Calculated properties

rock-salt CrN (space group Fm-3m), (110) surface, 4.3 Å film by GGA-PBE (remark: not the ground state) → calculated bandgap energy 0.0 eV
Na3HF2 (space group C2/m) by HSE06@PBE → calculated bandgap energy 5.3 eV
tetragonal NbTiO4 (1 0 0) (space group I-4m2), slab thickness = 3.9 Å by BLYP → calculated bandgap energy 0.0 eV
orthorhombic GaAlPAs (space group I212121) by LDA → calculated bandgap energy 1.2 eV
lonsdaleite germanium (11-20), hydrogen-terminated film, 10.0 Å thick by HSE → calculated bandgap energy 1.7 eV
orthorhombic Ag2Pd (space group Immm) by GGA-PBE → calculated bandgap energy 0.0 eV
SnMgI4Br2, two-dimensional (2D) nanosheet by HSE → calculated bandgap energy 2.1 eV
TaTiSi2 (space group Cmmm), (100) surface, 8.9 Å film by GGA-PBE → calculated bandgap energy 0.0 eV